gaseous WCl5(NMe3), name: pentachloro(trimethylamine)tungsten by ωB97M-V//ωB97X-D3(BJ) -> W 5d share of the orbital emptied by vertical ionization 64 %, Cl 3p share of the orbital emptied by vertical ionization 33 %, root-mean-square radius of the orbital emptied by vertical ionization 1.7 Å